Computed values

- pristine copper (111) substrate, C atom (in C2H5; bonded to 3 H and C) of reacted ZnEt2 (split into C2H5Zn (on Cu) and C2H5 (on Cu)), θ = 0.67 nm⁻²: PBEsol ΔSCF on r2SCAN+rVV10 geometries (remark: not checked against measurements; other products may be lower) core-level C 1s binding-energy shift (relative to C bonded to 3 H and C in gaseous ZnEt2, after adding the adsorbate-free surface's work function) -1.17 eV
- bare Ru(0001), C atom (in C9H9O3Ru; bonded to 2 H, C and Ru, and to Ru of the surface) of the adsorbed product of the step Ru(dmbd)(CO)3 → C9H9O3Ru* + H* (Ru(dmbd)(CO)3 dissociates at a C-H bond of one of the diene's methyls; dmbd = 2,3-dimethylbutadiene), coverage 0.99 per nm²: r2SCAN ΔSCF on r2SCAN+rVV10 geometries (remark: not checked against measurements; the product may have lower forms) core-level C 1s binding-energy shift (relative to C bonded to 2 H, C and Ru in gaseous Ru(dmbd)(CO)3, after adding the adsorbate-free surface's work function) -0.69 eV, initial-state part of the C 1s shift (relative to C bonded to 2 H, C and Ru in gaseous Ru(dmbd)(CO)3, after adding the adsorbate-free surface's work function) 1.57 eV, final-state (screening) part of the C 1s shift (relative to C bonded to 2 H, C and Ru in gaseous Ru(dmbd)(CO)3, after adding the adsorbate-free surface's work function) -2.26 eV
- α-cristobalite SiO2(101) with 2.4 OSiMe3 and 2.4 OH per nm², C atom (bonded to 3 H and Al; one of 2 alike) of intact adsorbed AlMe2Cl, coverage 0.61 per nm²: r2SCAN ΔSCF on r2SCAN+rVV10 geometries (remark: not checked against measurements; one of several forms of this termination) core-level C 1s binding-energy shift (relative to C bonded to 3 H and Al in gaseous AlMe2Cl) -1.87 eV, initial-state part of the C 1s shift (relative to C bonded to 3 H and Al in gaseous AlMe2Cl) -1.00 eV, final-state (screening) part of the C 1s shift (relative to C bonded to 3 H and Al in gaseous AlMe2Cl) -0.87 eV
- bare, unpassivated (110) RuAl, C atom (bonded to 3 H and C; one of 4 alike) of intact adsorbed SiH3(NiPr2), θ = 1.00 nm⁻²: PBEsol ΔSCF on r2SCAN+rVV10 geometries (remark: not checked against measurements; at best metastable, as a reacted form is lower; the hole is probably overscreened in this small cell) core-level C 1s binding-energy shift (relative to C bonded to 3 H and C in gaseous SiH3(NiPr2), after adding the adsorbate-free surface's work function) -0.63 eV
- Mo(110) slab with a p(2×1) array of O adatoms in threefold-coordinated hollows (½ monolayer), C atom (in CH3In; bonded to 3 H and In) of reacted InMe3 (split into CH3In (on Mo) and 2 × CH3 (on Mo)), θ = 0.89 nm⁻²: RPBE ΔSCF on r2SCAN+rVV10 geometries (remark: not checked against measurements; other products may be lower) core-level C 1s binding-energy shift (relative to C bonded to 3 H and In in gaseous InMe3, after adding the adsorbate-free surface's work function) -0.32 eV
- pristine tungsten (110) substrate, C atom (bonded to 3 H and N; one of 2 alike) of intact adsorbed 1,3-dimethylimidazol-2-ylidene, θ = 0.88 nm⁻²: PBEsol ΔSCF on r2SCAN+rVV10 geometries (remark: not checked against measurements) core-level C 1s binding-energy shift (relative to C bonded to 3 H and N in gaseous IMe, after adding the adsorbate-free surface's work function) -0.79 eV
- hexagonal La₂O₃(0001) hydroxylated to 10.0 OH groups/nm², C atom (in C2H5S; bonded to 3 H and C) of reacted EtSH (split into C2H5S (on La) and H (on O)), θ = 0.83 nm⁻²: r2SCAN ΔSCF on r2SCAN+rVV10 geometries (remark: not checked against measurements; one of several forms of this termination; the surface is metastable, as it has a lower form; other products may be lower; a little less sure, as it converged slowly) core-level C 1s binding-energy shift (relative to C bonded to 3 H and C in gaseous EtSH) -2.09 eV, final-state (screening) part of the C 1s shift (relative to C bonded to 3 H and C in gaseous EtSH) -1.27 eV
- hydroxylated α-Al2O3(0001), with 15.3 bridging OH per nm², C atom (in C13H17HfO; bonded to 3 C and Hf) of the adsorbed product of the step O-H* + Hf(MeCp)2Me(OMe) → O-Hf(MeCp)2(OMe)* + CH4, coverage 0.73 per nm²: HSE06 ΔSCF on r2SCAN+rVV10 geometries (remark: not checked against measurements; the product may have lower forms) core-level C 1s binding-energy shift (relative to C bonded to 3 C and Hf in gaseous Hf(MeCp)2Me(OMe)) -1.43 eV
- bare, unpassivated (101̄0) AlN, C atom (bonded to H and 2 C; C-C 1.39 Å) of intact adsorbed pyridine, θ = 1.08 nm⁻²: r2SCAN ΔSCF on r2SCAN+rVV10 geometries (remark: not checked against measurements; less sure, as electrons probably drifted into a level that the hole pulls down) core-level C 1s binding-energy shift (relative to C bonded to H and 2 C in gaseous pyridine, 1.39 and 1.39 Å from its heavy neighbours) 0.15 eV, final-state (screening) part of the C 1s shift (relative to C bonded to H and 2 C in gaseous pyridine, 1.39 and 1.39 Å from its heavy neighbours) -1.49 eV
- pristine NiSi(010) in the Pnma setting with b as the smallest lattice parameter, C atom (in C2H5; bonded to 2 H and C, and to Si of the surface) of reacted ZnEt2 (split into C2H5Zn (on Ni and Si) and C2H5 (on Si)), θ = 0.44 nm⁻²: r2SCAN ΔSCF on r2SCAN+rVV10 geometries (remark: not checked against measurements; the thin slab distorts; the surface is metastable, as it has a lower form; other products may be lower) core-level C 1s binding-energy shift (relative to C bonded to 2 H, C and Zn in gaseous ZnEt2, after adding the adsorbate-free surface's work function) -1.09 eV, initial-state part of the C 1s shift (relative to C bonded to 2 H, C and Zn in gaseous ZnEt2, after adding the adsorbate-free surface's work function) 1.07 eV, final-state (screening) part of the C 1s shift (relative to C bonded to 2 H, C and Zn in gaseous ZnEt2, after adding the adsorbate-free surface's work function) -2.16 eV
- hydroxylated monoclinic HfO₂(1̄11) surface (2.3 terminal OH/nm², 2.3 bridging OH/nm²), C atom (in C6H15HfN2; bonded to H, N, C and Hf) of the adsorbed product of the step O-Hf(NEtMe)3* → O-Hf(NEtMe)(NMeCHMe)* + HNEtMe (earlier: Hf(NEtMe)4 binds at O-H and loses NEtMe as HNEtMe), θ = 0.76 nm⁻²: r2SCAN ΔSCF on r2SCAN+rVV10 geometries (remark: not checked against measurements; the product may have lower forms) core-level C 1s binding-energy shift (relative to C bonded to 2 H, N and C in gaseous Hf(NEtMe)4) -2.15 eV, initial-state part of the C 1s shift (relative to C bonded to 2 H, N and C in gaseous Hf(NEtMe)4) -0.43 eV, final-state (screening) part of the C 1s shift (relative to C bonded to 2 H, N and C in gaseous Hf(NEtMe)4) -1.72 eV
- (2×1)-reconstructed Si(100) surface with one Si–NH₂ and one Si–H per dimer, all Si–NH₂ on the same side of the row, C atom (bonded to H and 2 C; one of 3 alike) of intact adsorbed MgCp2, θ = 0.85 nm⁻²: PBEsol ΔSCF on r2SCAN+rVV10 geometries (remark: not checked against measurements; partly dissociated, with a bond stretched by over 18%) core-level C 1s binding-energy shift (relative to C bonded to H, 2 C and Mg in gaseous MgCp2) -2.82 eV